DFT results

Sr2Ir4Sn3Ge in P-4m2 was studied in r2SCAN meta-GGA, where its unsigned quadrupole coupling constant (QCC) of Ge equals 23.7 MHz and its highest Ge NQR frequency equals 3.95 MHz.
ScHf2P2 in No. 127 was studied in r2SCAN meta-GGA, where its unsigned quadrupole coupling constant (QCC) of Hf equals 1031 MHz, its highest Hf NQR frequency equals 221 MHz, its EFG Vzz (P) equals 1.48 ×10²¹ V/m² and its EFG asymmetry (P) equals 0.39.
Within r2SCAN meta-GGA, MgCoGa in No. 47 is found to have an unsigned quadrupole coupling constant (QCC) of Co of 22.0 MHz, a highest Co NQR frequency of 4.72 MHz, an EFG Vzz (Ga) of -12.7 ×10²¹ V/m², an EFG asymmetry (Ga) of 0.97, an unsigned quadrupole coupling constant (QCC) of Ga of 52.5 MHz and a highest Ga NQR frequency of 30.1 MHz.
Within r2SCAN meta-GGA, Mo2MnSnN in P4/mmm is found to have an unsigned quadrupole coupling constant (QCC) of Mn of 51.2 MHz, a highest Mn NQR frequency of 15.4 MHz, an EFG Vzz (Sn) of -5.48 ×10²¹ V/m², an EFG asymmetry (Sn) of 0.00, an EFG Vzz (N) of 1.18 ×10²¹ V/m² and an EFG asymmetry (N) of 0.00.
Within r2SCAN+rVV10, Ba4InBi4 in No. 137 is found to have an unsigned quadrupole coupling constant (QCC) of In of 21.1 MHz, a highest In NQR frequency of 3.52 MHz, an EFG Vzz (Bi) of 52.0 ×10²¹ V/m², an EFG asymmetry (Bi) of 0.16, an unsigned quadrupole coupling constant (QCC) of Bi of 530 MHz and a highest Bi NQR frequency of 88.2 MHz.
Within r2SCAN+U, SrCuVO4(OH) in No. 19 is found to have an unsigned quadrupole coupling constant (QCC) of Cu of 81.7 MHz, a highest Cu NQR frequency of 42.6 MHz, an EFG Vzz (V) of 3.08 ×10²¹ V/m², an EFG asymmetry (V) of 0.33, an unsigned quadrupole coupling constant (QCC) of V of 3.87 MHz and a highest V NQR frequency of 0.819 MHz.
YTiMnGe2 in No. 119 was studied in r2SCAN meta-GGA, where its unsigned quadrupole coupling constant (QCC) of Ge equals 37.6 MHz and its highest Ge NQR frequency equals 5.86 MHz.
Ba2Pt6GaP in No. 166 was studied in r2SCAN meta-GGA, where its unsigned quadrupole coupling constant (QCC) of Ga equals 46.6 MHz, its highest Ga NQR frequency equals 23.3 MHz, its EFG Vzz (P) equals 0.32 ×10²¹ V/m² and its EFG asymmetry (P) equals 0.00.
Tl3IClF in P21/m was studied in r2SCAN+rVV10, where its unsigned quadrupole coupling constant (QCC) of Cl equals 2.44 MHz, its highest Cl NQR frequency equals 1.29 MHz, its EFG Vzz (F) equals 1.79 ×10²¹ V/m² and its EFG asymmetry (F) equals 0.31.
Sc4MgCuGa2 in R-3m was studied in r2SCAN meta-GGA, where its unsigned quadrupole coupling constant (QCC) of Cu equals 10.5 MHz, its highest Cu NQR frequency equals 5.24 MHz, its EFG Vzz (Ga) equals 0.42 ×10²¹ V/m², its EFG asymmetry (Ga) equals 0.00, its unsigned quadrupole coupling constant (QCC) of Ga equals 1.73 MHz and its highest Ga NQR frequency equals 0.864 MHz.
Within r2SCAN+U, CoTaWO6 in No. 102 is found to have an unsigned quadrupole coupling constant (QCC) of Ta of 1554 MHz, a highest Ta NQR frequency of 299 MHz, an EFG Vzz (W) of -6.65 ×10²¹ V/m² and an EFG asymmetry (W) of 0.42.
C14H13BrF4N2O in No. 2 was studied in r2SCAN+rVV10, where its unsigned quadrupole coupling constant (QCC) of Br equals 643 MHz and its highest Br NQR frequency equals 322 MHz.